[r2SCAN on r2SCAN+rVV10 geometries] Ir(111) with one fcc-bound O atom per four top-layer Ir atoms (2×2 periodicity), surface Ir atom (bonded to 9 Ir, and to S of the adsorbate; 1.0 Å below the adsorbate-free surface's top heavy atom) beside intact adsorbed SF4, coverage 0.98 per nm² (remark: at best metastable, as a reacted form is lower): initial-state Bader charge of Ir (no core hole) = 0.00 e, QTAIM charge of Ir in the presence of the core hole, including the hole's charge = -0.16 e
[DFT-r2SCAN] PtAl2 [Fm-3m], Ir on Al's site: Ir Bader charge = -0.66 e, local magnetic moment on Ir = 0 μ_B, defect relaxation volume = -0.8 Å3, minimum Ir-Pt distance = 2.60 Å, minimum Ir-Al distance = 2.90 Å